DFT results

DD-RSH-CAM run on Cd7MgTe8 [F-43m, #216], lithium on the magnesium site (LiMg) (remark: further charges may be stable) finished: (+/-) level relative to the valence band maximum = 0.16 eV, (+/-) level's depth below the conduction band minimum = 2.04 eV